First-principles data

r2SCAN+rVV10 run on Mg3Si2Se6 (space group P-31c), (0001) surface finished: specific surface energy = 0.6 J/m²
r2SCAN+rVV10 run on SbTe3 (space group No. 164), (21-30) face finished: specific surface energy = 0.3 J/m²
r²SCAN run on Cu3InB2O6 (space group No. 148), (0001) face finished: specific surface energy = 0.8 J/m²
r²SCAN run on Mo12Mg4CuLi3Na12O48 (space group No. 148), (02-21) face finished: specific surface energy = 0.5 J/m²
r²SCAN run on Be3Zn2MgS6 (space group No. 7), (210) face finished: specific surface energy = 0.5 J/m²
r²SCAN run on Au2MoW2Si5 (space group No. 59), (001) face finished: specific surface energy = 1.1 J/m²
r²SCAN run on Nd3Y2Ge3 (space group P63/mcm), (0001) surface finished: specific surface energy = 1.0 J/m²
r²SCAN run on MnFeGe (space group P-62m), (10-11) surface finished: specific surface energy = 1.4 J/m²
r2SCAN+rVV10 run on Sn4Sc4Ag5Li7O20 (space group No. 12), (111) face finished: specific surface energy = 1.3 J/m²
r²SCAN run on InSn4Te2 (space group R3m), (01-18) surface (remark: may be polar) finished: specific surface energy = 0.5 J/m²
r2SCAN+rVV10 run on Ba5Ge2N6 (space group No. 12), (20-1) face (remark: perhaps lowered by a distortion) finished: specific surface energy = 0.6 J/m²
r²SCAN run on Pd2MnLi (space group No. 225), (110) face finished: specific surface energy = 1.3 J/m²